Computed values

| crystal | space group | functional | B_0 [GPa] |
|---|---|---|---|
| sillenite Bi12TiO20 | - | r2SCAN meta-GGA | 61 |
| orthorhombic Zr3BN | Cmcm, No. 63 | r2SCAN meta-GGA | 175 |
| Na4MgWO6 | C2 | r2SCAN meta-GGA | 91 |
| Cu2In3Sn | Fmm2 | r2SCAN meta-GGA | 74 |
| Co3RuB5 | Cm | r2SCAN meta-GGA | 256 |
| orthorhombic BaCaMgTe3 | Pnma, No. 62 | r2SCAN meta-GGA | 29 |
| Sc2BeC2 | I4/mmm | r2SCAN meta-GGA | 133 |
| monoclinic Sc3ZrN3 | Cm, No. 8 | DFT (PBEsol) | 168 |
| Hf4CN3 | R-3m | DFT (PBEsol) | 273 |
| Te2SeO7 | Pmn21 | r2SCAN meta-GGA | 28 |
| hexagonal KNbTe2 | P63/mmc, No. 194 | r2SCAN+rVV10 | 50 |
| Th4Ru7As6 | Im-3m | DFT (PBEsol) | 179 |